Calculated properties

compound & symmetry & case & lab value & method & remark & result \\
\hline
W$_{2}$Sn$_{2}$S$_{3}$Se$_{5}$ & P3m1 & - & - & LAK & - & density of states within about 0.4 eV of the Fermi level 0.251 states/eV per atom \\
PdSiTe & Pca2$_{1}$ & (100) in-plane biaxial strain of +3% & - & LAK & doubtful: the average over energy may be far from the value at the Fermi level itself, and can even change the other way & density of states within about 0.4 eV of the Fermi level 0.188 states/eV per atom \\
Fe6Co2MnNi & P4mm & P4mm order with 0% unlike pairs & - & DFT (PBEsol) & - & density of states within about 0.4 eV of the Fermi level 1.074 states/eV per atom; spin polarisation near the Fermi level -17.73 %; largest spin moment on one atom 2.762 μB \\
Cu$_{2}$MgO$_{3}$ & Pmmn & - & - & DFT-LDA & - & density of states within about 0.4 eV of the Fermi level 0.383 states/eV per atom \\
Pb$_{2}$Sn$_{3}$Si & P3m1 & lattice fixed to that of Sn$_{3}$Ge$_{2}$Si & - & DFT (PBEsol) & - & density of states within about 0.4 eV of the Fermi level 0.195 states/eV per atom \\
W4MoGe3 & I4/mcm & - & - & DFT-LDA & - & density of states within about 0.4 eV of the Fermi level 0.612 states/eV per atom \\
Pd8Cu3 & C2/m & - & - & DFT (PBEsol) & - & density of states within about 0.4 eV of the Fermi level 1.231 states/eV per atom \\
SrY2S3 & P-3m1 & P3m1 order with 17% unlike pairs & - & r2SCAN meta-GGA & doubtful: a label or description may not fit the structure that was computed & density of states within about 0.4 eV of the Fermi level 0.327 states/eV per atom; energy relative to the P-3m1 order with 33% unlike pairs 8.395 meV/atom \\
GaBNSb & P3m1 & lattice fixed to that of AlBNSb & - & DFT-LDA & - & density of states within about 0.4 eV of the Fermi level 0.149 states/eV per atom \\
dimanganese nitride & Pbcn & spins antiparallel between neighbouring (100) planes & Mn2N (orthorhombic, Pbcn): ordered moment = 1.6 μB (for Mn, 120 K) & optPBE-vdW & - & density of states within about 0.4 eV of the Fermi level 1.413 states/eV per atom; largest spin moment on one atom 0.000 μB; energy relative to the ferromagnetic start 103.0 meV per Mn atom \\
AgPSe & Pnma & (001) in-plane biaxial strain of +1.6% & - & MVS & - & density of states within about 0.4 eV of the Fermi level 0.120 states/eV per atom \\
TaNbMo12 & R-3 & -0.75% biaxial strain in the (0001) plane & - & HSE06 hybrid DFT & - & density of states within about 0.4 eV of the Fermi level 0.414 states/eV per atom \\
Sc2Pd2Ge3 & Cmcm & on the lattice of Sc2Ni2Ge3 & - & r2SCAN+rVV10 & - & density of states within about 0.4 eV of the Fermi level 0.386 states/eV per atom \\
Nb$_{2}$Se$_{5}$ & C2/m & - & - & r2SCAN meta-GGA & - & density of states within about 0.4 eV of the Fermi level 0.328 states/eV per atom \\
Pt5SSe4Te5 & P3m1 & - & - & r2SCAN+D3(BJ) & - & density of states within about 0.4 eV of the Fermi level 0.341 states/eV per atom \\
Mo$_{2}$VZrN$_{4}$ & P2/m & ordered, space group P2/m, 67% unlike pairs & - & DFT (PBEsol) & - & density of states within about 0.4 eV of the Fermi level 0.437 states/eV per atom; energy relative to the P2/m order with 44% unlike pairs -7.023 meV/atom \\